First-principles data

We ran r2SCAN ΔSCF on r2SCAN+rVV10 geometries on a C atom (bonded to 3 H and C) of intact adsorbed BuSH on bare monoclinic HfO2(-111) (coverage 0.76 per nm²) (remark: its lab check passed, but had no case like this) and found that its C 1s binding energy (referenced to the vacuum level of the adsorbate-free surface, calibrated to one measured line) is 289.77 eV.